Ca2MoO5 (C2, No. 5) by r2SCAN shifted to the HSE06 gap => zero-frequency electronic refractive index 1.96, high-frequency dielectric constant 3.84, RI at 589 nm 2.01, optical birefringence (λ → ∞) 0.141, birefringence value (Δn) at λ = 589 nm 0.164, Abbe number (νd) 24